DFT results

compound  space group  functional  volume [Å³ per atom]
rhombohedral bismuth gold telluride BiAuTe2  R-3m  OFR2  38.2
AcSeBr  P4/nmm  r2SCAN  34.5